Computed values

Y3AlO6 (space group Cm), +1.2% biaxial strain in the (001) plane; DFT (PBEsol) (remark: doubtful); directionally averaged hole effective mass (harmonic mean): 2.931 m_0
W2MoO9 (space group P4/mmm, #123), at 5 GPa; DFT (PBE); calculated VBM–CBM gap: 0.00 eV
InGaN2 (space group Pmn21), -1% biaxial strain in the (001) plane; GFN1-xTB (tight binding); volume per atom: 14.7 Å^3/atom
LiCaNiF6 (space group P-31c); PBE+U; largest local magnetic moment (spin contribution): 2.340 μ_B